Simulation summary

LiTmSn in P63mc, hexagonal was studied in r2SCAN, where its mean Li Bader volume equals 3.5 Å³, its mean Tm Bader volume equals 18.8 Å³ and its mean Sn Bader volume equals 44.4 Å³. Sr2ZnPdO5 in Cmc21, orthorhombic was studied in r2SCAN, where its density of states effective mass for electrons equals 3.3 m₀, its electron effective density of states (Nc) at 300 K equals 1.5e+20 cm⁻³, its energy offset of the second conduction band from the first equals 0.32 eV, its mh equals 2.4 m₀, its hole density-of-states effective mass equals 2.7 m₀ and its effective density of states at the valence band edge at 300 K equals 1.1e+20 cm⁻³.